When Ba3Ca2SnS6 (No. 5) is calculated with r2SCAN meta-GGA (remark: doubtful), the hole mass (harmonic mean over directions) is 1.129 m_e.
When NaInTe2 (No. 122) is calculated with DFT (PBEsol), the hole mass (harmonic mean over directions) is 0.394 m_e, the shear modulus (Hill average) is 5.06 GPa, the Young's modulus (Hill average) is 13.98 GPa, the elastic constant C11 is 35.36 GPa and the elastic constant C12 is 19.66 GPa.